DFT-r2SCAN run on Ba4CuZn [P4/mmm] finished: unit-cell edge length a = 4.070 Å, lattice parameter c = 15.25 Å, density = 4.459 g/cm^3, mean nearest-neighbour distance = 3.440 Å